Calculated properties

Calculations on ordered K0.5Na2.5H2F (No. 8) with r2SCAN yield a mean clamped-ion dielectric constant of 2.474 and a mean long-wavelength refractive index of 1.573.
Calculations on chalcopyrite copper gallium disulfide (No. 122) (biaxial ε∥ = -0.75%, (001) plane) with PBEsol yield a lowest ω_opt(Γ) (< 0 if imaginary) of 84.07 cm⁻¹.
With r2SCAN, we obtain for Co3ZnGe2 (No. 191) a mass density of 7.844 g/cc, a mean nearest-neighbour (NN) spacing of 2.408 angstrom, an a-axis length of 4.977 angstrom, a length of lattice vector c of 3.823 angstrom and an average distance from the Zn site to its 6 nearest neighbors of 2.489 angstrom.
Calculations on barium metaantimonate (BaSb2O6) (No. 123) (biaxial ε∥ = -1%, (001) plane) with r2SCAN yield a lowest ω_opt(Γ) (< 0 if imaginary) of 123.9 cm⁻¹.
Calculations on Ge7Sb (No. 160) with r2SCAN yield a formation energy from the elements of 0.39 eV atom⁻¹.
With PBEsol, we obtain for ordered Cs0.5K0.5HI2 (No. 97) an atomic volume of 37.6 Å³/atom.
With PBEsol, we obtain for Co4AgTi (No. 216) (remark: doubtful) an elastic tensor component C44 of 88.92 GPa, a largest local magnetic moment (spin contribution) of 1.324 Bohr magnetons, a Hill-averaged Poisson ratio of 0.311, a polycrystalline longitudinal elastic wave velocity vl of 5.732 km/s, a S-wave velocity of the polycrystalline material of 3.000 km/s and a Debye characteristic temperature from elastic data of 434.3 K.
Calculations on CaC2-type barium dioxide (+1.5% [001]/[110] shear strain) with MACE-MPA-0 (machine-learned potential) yield an E_strained − E_unstrained of 0.392 meV atom⁻¹ and a τ of 0.480 GPa.
Calculations on SnAlMg2 (No. 139) with r²SCAN+D3(BJ) yield a DOS near EF (about ±0.2 eV) of 0.345 states/eV per atom and an average Fermi velocity of 12.84 10⁵ m/s.
Calculations on FeV2 (No. 164) (under an applied pressure of 7.5 GPa) with MACE-MPA-0 (machine-learned potential) (remark: without LO-TO splitting) yield an ω_max(Γ) of 305 cm⁻¹.
Calculations on Al3AuLa (No. 107) with PBEsol yield a phonon-induced electrical resistivity parallel to the basal plane at 300 K of 13.48 μΩ cm, a phonon-limited resistivity along the c axis at 300 K of 16.17 μΩ cm, an e-ph coupling constant of 0.208 and an electronic mean free path ℓ at 300 K of 16.75 nm.
With PBEsol, we obtain for Sr2Mo4Si3GeC2 (I4mm) a formation energy from the elements of -0.33 eV atom⁻¹.
Calculations on Pd2NbTi3 (No. 123) with r2SCAN yield an atomic volume of 16.2 Å³/atom.
With SCAN, we obtain for ScPtAgIn (F-43m) a computed energy gap of 0.00 eV.
With r2SCAN, we obtain for YLi2SbTe2Se2 (No. 10) an orientationally averaged effective hole mass (harmonic average) of 0.273 m0 and a maximum phonon frequency at Γ (simulation cell) of 290.5 cm⁻¹.
Calculations on AlB2P3 (P3m1) (+1.5% uniaxial strain along [0001], other dimensions held) with OFR2 yield a computed minimum vertical band gap of 1.549 eV.